Ta3MoN4 [P2/m]
functional: HSE06
calculated energy band gap: 0.00 eV

Rh5Cu [P4/mmm], (110) surface, 3.8 Å film
functional: r²SCAN
mean NN distance: 2.548 Å
geometric slab thickness excluding atomic radii: 1.864 Å
minimum interatomic distance: 2.541 Å

TaNb2Mo7W [Cm]
functional: HSE06
density of states N(E) averaged over approximately EF ± 0.4 eV: 0.409 states/eV per atom

TiTa2VSi8 [C2], neutral Si vacancy (Vac_Si) (next to 2 Si, 4 Ta and 2 Ti), 36-atom supercell
functional: HSE06
density of states N(E) averaged over approximately EF ± 0.4 eV: 0.296 states/eV per atom

Ba2AgSbO6 [I4/m], (100) slab, 11.2 Å slab
functional: HSE03
calculated direct band gap: 1.361 eV

SrMgAu2Ge2 [C2/m], In on the Au site (InAu), 1-in-8 replacement
functional: GGA-PBEsol
remark: doubtful
energy of substitution: 1.02 eV

PdAu3In3Sn3 [P3m1], (11-20) slab, 8.9 Å slab
functional: HISS
remark: doubtful: it includes the strain energy of another functional's geometry
surface energy γ: 0.77 J/m2

AgAu7CuSn2 [Cm]
functional: r²SCAN
D_calc: 14.40 g/cm^3
mean NN distance: 2.734 Å
a-axis length: 14.63 Å
b: 4.379 Å
unit-cell edge length c: 6.434 Å
conventional-cell β: 90.63 degrees

zinc selenide (ZnSe) [P4_2/mnm], P on the Se site (PSe), 1-in-16 replacement
functional: PET-OMAD-S (machine-learned potential)
energy of substitution: 1.48 eV

Mg2Y3Au2AgIn [Cm]
functional: r²SCAN
density of states N(E) averaged over approximately EF ± 0.4 eV: 0.622 states/eV per atom

CaYNi2As2 [P63/mmc], Zn substituting for Ni, 1 in 12
functional: r²SCAN
energy of substitution: 0.31 eV

RuP3 [P-1], (001) slab, 18.1 Å slab
functional: r²SCAN
surface energy γ: 1.88 J/m2